Calculated properties

r²SCAN run on NiPtAl2 (P4/mmm) finished: ρ × λ (worst axis) = 8.55 ×10⁻¹⁶ Ω m²
r²SCAN run on LaSc₂Ga₆ (P6/mmm) finished: ρ × λ (worst axis) = 19.8 ×10⁻¹⁶ Ω m²